Calculated properties

HSE06 run on C14H18 (space group P21/c, monoclinic) finished: calculated electronic band gap = 5.38 eV
HSE06 run on PbSc2Se4 (space group Pnma) finished: calculated electronic band gap = 1.99 eV
HSE06 run on NaEu(SeO4)2 (space group P-1) finished: calculated electronic band gap = 2.93 eV
r²SCAN+rVV10 run on C4H10Cl2GaN (space group P21/c, monoclinic) finished: calculated electronic band gap = 5.18 eV
r²SCAN+U run on Eu2ScMoO6 (space group P21/c, monoclinic) finished: calculated electronic band gap = 0.00 eV
HSE06 run on MnAs2S4 (space group C2/m, monoclinic) finished: calculated electronic band gap = 1.59 eV
HSE06 run on MgZr4(PO4)6 (space group Pc, monoclinic) finished: calculated electronic band gap = 6.37 eV
r2SCAN run on Mg2Pd2In (space group Immm, orthorhombic) finished: calculated electronic band gap = 0.00 eV
HSE06 run on La5PTe5 (space group C2/m, monoclinic) finished: calculated electronic band gap = 0.00 eV
HSE06 run on Fr2KCrCl6 (space group Fm-3m) finished: calculated electronic band gap = 4.16 eV
HSE06 run on ScSnF7 (space group P21, monoclinic) finished: calculated electronic band gap = 7.43 eV
r2SCAN run on NaFeUN3 (space group P21/m, monoclinic) finished: calculated electronic band gap = 0.51 eV
HSE06 run on K2PbO2 (space group P-1) finished: calculated electronic band gap = 2.73 eV
HSE06 run on Li4PbRhO6 (space group C2, monoclinic) finished: calculated electronic band gap = 1.51 eV
HSE06 run on ordered SrTe0.2Se0.8 (space group I4/m, tetragonal) finished: calculated electronic band gap = 2.89 eV
HSE06 run on Pb3(SeO3)2I2 (space group C2/c, monoclinic) finished: calculated electronic band gap = 3.67 eV
HSE06 run on Rb3PaSn2S6 (space group C2/m, monoclinic) finished: calculated electronic band gap = 2.07 eV
HSE06 run on Fr2NpF6 (space group P-3m1) finished: calculated electronic band gap = 4.15 eV
r2SCAN run on GdHfF7 (space group P21) finished: calculated electronic band gap = 6.51 eV
HSE06 run on BaMgAu4Sn2 (space group R-3m) finished: calculated electronic band gap = 0.00 eV
HSE06 run on Ti(TeO3)2 (space group P21/c, monoclinic) finished: calculated electronic band gap = 4.04 eV
HSE06 run on Co3Pa(BO3)4 (space group C2, monoclinic) finished: calculated electronic band gap = 2.01 eV
r2SCAN run on BaSr6Mg (space group Amm2) finished: calculated electronic band gap = 0.00 eV
HSE06 run on ordered Sr0.5Ca0.5CdPb (space group P3m1, trigonal) finished: calculated electronic band gap = 0.00 eV